r²SCAN gives the 102 O atoms in amorphous In-Ga-Zn-O (In:Ga:Zn = 1:4:1) (defect-free, quenched sample 1) (remark: such values missed their lab check; a learned potential made the glass) an all-site mean magnitude of C_Q (e²qQ/h) for ¹⁷O of 4.52 MHz, an average magnitude of C_Q(¹⁷O) for the 79 O atoms bonded to 3 metals of 5.02 MHz and an average magnitude of C_Q(¹⁷O) for the 23 O atoms bonded to 4 metals of 2.79 MHz.